Computed values

With harmonic transition-state theory on rev-vdW-DF2, we obtain for Si₂H₆* + I* → SiH₃SiH₂* + HI* on Si-terminated Mo₃Si(110) (remark: this method missed its lab check on barriers; an adsorbate has partly split) a log10 k_fwd (s⁻¹ per site, unit coverages) at 200 °C of -1.5, a log10 k_fwd (s⁻¹ per site, unit coverages) at 300 °C of 1.2, a log10 k_fwd (s⁻¹ per site, unit coverages) at 400 °C of 3.1 and a base-10 logarithm of the per-site reverse rate constant in s⁻¹ at 300 °C and unit coverages of 5.7. With r2SCAN ΔSCF, we obtain for a random atom in amorphous In-Ga-Zn oxide (In:Ga:Zn = 2:2:1) (defect-free) (remark: not checked against measurements; a learned potential made the glass) an O 1s core-level binding energy shift relative to the O average in the defect-free film, averaged over the 4 sites bonded to 3 In and 1 Ga of 0.23 eV, an O 1s core-level binding energy shift relative to the O average in the defect-free film, averaged over the 6 sites bonded to 3 In and 1 Zn of -0.03 eV, an O 1s core-level binding energy shift relative to the O average in the defect-free film, averaged over the 13 sites bonded to 1 In and 2 Ga of 0.36 eV, an O 1s core-level shift (CLS) averaged over the 3 sites with 1 In, 2 Ga and 1 Zn as bonded neighbours, referenced to the mean O binding energy in the defect-free film of 0.42 eV, an O 1s core-level shift (CLS) averaged over the 8 sites with 1 In, 1 Ga and 1 Zn as bonded neighbours, referenced to the mean O binding energy in the defect-free film of -0.34 eV and an O 1s core-level shift (CLS) averaged over the 3 sites with 1 In, 1 Ga and 2 Zn as bonded neighbours, referenced to the mean O binding energy in the defect-free film of 0.61 eV. With ωB97M-V without VV10//ωB97X-D3(BJ), we obtain for gaseous BrNO (name: nitrosyl bromide) a magnitude of the dipole moment of 1.89 D. Calculations on an O atom (bonded to 2 Ga and 1 Zn; 3.82 Å from the defect) (the lower in shift of 2 such) at interstitial H (charge +1; as a hydroxyl; nearest metals Zn at 2.3 Å, Zn at 2.5 Å, Zn at 2.5 Å, In at 2.6 Å and Ga at 2.7 Å) in a-In–Ga–Zn–O with cation ratio In:Ga:Zn = 1:1:4 with r2SCAN meta-GGA (remark: not checked against measurements; a learned potential made the glass; without the cell's charged background, about 0.2 eV higher per unit of positive charge; with the core hole its sign may differ) yield an initial-state O 1s core-level shift (CLS) from the mean O binding energy in the defect-free film of -0.23 eV and an initial-state oxygen 1s core-electron binding energy minus that of the same atom without the defect of -0.33 eV. Calculations on pseudomorphic Ta/Mo(100) with RPBE (remark: the same calculation in r2SCAN+rVV10 missed its lab check on wetting) yield a film growth energy per atom for ML 1 with unstrained bulk metal as the reference (negative sign = wetting) of -0.27 eV, an energy per atom to add ML 2, referenced to strain-free bulk metal of -0.13 eV, an energy per atom to add ML 3, referenced to strain-free bulk metal of -0.13 eV, a change in surface energy on adding the first monolayer, relative to the bulk metal of -0.43 J/m2, a binding energy per atom of the first monolayer relative to free atoms (positive = bound) of 7.74 eV and an overlayer-to-subsurface energy difference per atom, E_sub − E_surf, for the first ML capped by one substrate layer of 0.06 eV. Calculations on the aqueous conversion of [La(H2PO4)(H2O)8]²⁺ (capped square antiprismatic, singlet, ligand bound by 1 phosphoryl O, protonated at phosphoryl O ×2) to [La(H2PO4)(H2O)7]²⁺ (dodecahedral, singlet, ligand bound by 1 phosphoryl O, protonated at phosphoryl O ×2) (balanced by liquid water; ligand, in any protonation state: phosphate) with ωB97M-V/SMD//B3LYP-D4 with 12 explicit outer waters and a learned potential's vibrations (remark: not checked against measurements; unsure by about 10 kJ/mol) yield a standard Gibbs free energy change at 25 °C of 6.0 kJ mol⁻¹. Calculations on aluminum on the silicon sublattice at the Si core of a basal 30° Shockley partial in SiC (space group #186) (4H polytype, Burgers vector 1/3⟨1-100⟩, line along ⟨11-20⟩, glide plane (0001), core structure: glide set, with its core atoms paired along the line, one defect per 12.3 Å of line) with r2SCAN meta-GGA (remark: not checked against measurements) yield a charge transition level ε(+1/-1) at the dislocation core, relative to the bulk VBM of 0.97 eV. With ωB97M-V//r2SCAN+rVV10, we obtain for ZrCl₄ on the Si(100)-(2×1):F surface, one F on every dimer atom (molecularly adsorbed at 0.85 per nm²) (remark: not checked against measurements; at best metastable, as a reacted form is lower in r2SCAN+rVV10) an adsorption energy (negative if bound) of -0.81 eV. With ωB97M-V/SMD//B3LYP-D4 with no outer waters, we obtain for the ligand exchange [Pb(H₂O)₆]²⁺ + CH₂N₅⁻ ⇄ [Pb(CH₂N₅)(H₂O)₄]⁺ + 2 H₂O in aqueous medium (ligand, in any protonation state: 5-aminotetrazolate) (remark: this method missed its lab check; the method's mean absolute error on like measurements is 8.1 log units) a log10 of the complex formation constant at 25 °C of 5.2 and a ΔG° of reaction at 25 °C of -29.6 kJ mol⁻¹. With transition-state theory on rev-vdW-DF2//r2SCAN+rVV10, we obtain for the reaction [C6H5S]* + HfCl4 → Cl* + [C6H5S]HfCl3 at a full inhibitor layer of benzenethiol (bound by PhSH → C6H5S* + ½ H2; 5.4 per nm²), less one molecule per cell, on bare Cu(111) slab (A = 1.48 nm², P = 10 Pa) (remark: not checked against measurements; from a constrained structure, not a true saddle; the products lie above the transition state; the top may be a constrained point on the way into the layer; with estimated vibrations) an Arrhenius activation energy of the surface reaction starting from the adsorbed state at 250 °C of 1.16 eV, a log10[k(250 °C)/s⁻¹] for the adsorbed precursor state reacting of 1.6 and a log10 of the reactive uptake coefficient at 250 °C of -13.2. Calculations on a surface Al atom (bonded to 5 O, and to O of the adsorbate; 2.0 Å below the adsorbate-free surface's top heavy atom) beside intact adsorbed EtOH on amorphous Al2O3 with 7.2 OH per nm² (coverage 0.90 per nm²) with r2SCAN ΔSCF on r2SCAN+rVV10 geometries (remark: one small patch, and a learned potential made the glass; the surface is metastable, as it has a lower form) yield an Al 2p3/2 binding energy shift relative to the substrate peak of 0.80 eV, an initial-state component of the Al 2p3/2 binding energy shift with respect to the substrate line of 0.64 eV and a final-state component of the Al 2p3/2 CLS (referenced to the substrate line) of 0.16 eV. With a mean-field microkinetic model on rev-vdW-DF2 (worse than guessing on published processes), we obtain for thermal ALD of Al3Ta on Al-terminated Al3Ta(110) from TaI5, then Al(CH3)2Cl, then H2 (doses: 10 Pa for 2 s then 100 Pa for 10 s then 100 Pa for 10 s, with 5 s purges) (remark: this model missed its lab check; growth from the precursor alone may be false; saturation is unsure, as dense layers rebuild the surface; no growth of Al3Ta, with solid TaC favoured; that may be false, as this functional puts deposition too far uphill; not yet steady) a net Al growth per cycle at 100 °C of -0.030 atoms/nm² and a net Ta growth per cycle at 100 °C of 0.018 atoms/nm². Calculations on Si-N bond breaking by acid hydrolysis (H₃O⁺ in water, Si3N4 cluster model Si(NH₂)₂F-NHSiH₃) (3 additional explicit water molecules, 1 M etchant, associative mechanism) with r2SCAN-D4/SMD//B3LYP-D4 (remark: this method missed its lab check; probably overstates the barrier, as another protonated group would leave first; ωB97M-V's Si-N barriers are far below those from measured etch rates) yield an activation free energy at 25 °C (largest rise from the reactants or any earlier minimum) of 26.3 kJ mol⁻¹ and a log10 k (Eyring, per bond, k in s⁻¹, 25 °C, 1 M etchant) of 8.2. With ωB97M-V//ωB97X-D3(BJ), we obtain for gaseous Al(nPr)Cl2 (name: dichloro(propyl)aluminium) (remark: not checked against measurements) an adiabatic electron affinity EA_ad of 0.73 eV and a vertical photodetachment energy of the anion of 1.82 eV. With r2SCAN-D4//ωB97X-D3(BJ), we obtain for gaseous ZrCp2Me (name: bis(cyclopentadienyl)(methyl)zirconium) (remark: not checked against measurements; a ground state's spin is unsure) an adiabatic electron affinity EA_ad of 0.19 eV and a vertical photodetachment energy of the anion of 0.21 eV. Calculations on [NbO(OH)(H₂O)₄]²⁺ in aqueous solution (distorted coordination octahedron, total spin 0) with ωB97M-V/SMD//B3LYP-D4 with no outer waters yield an E_HOMO of -11.981 eV, an E_LUMO (possibly a diffuse state) of -0.304 eV, an implicit solvation energy of -1051.1 kJ mol⁻¹ and a dipole moment about the center of mass of 15.85 D.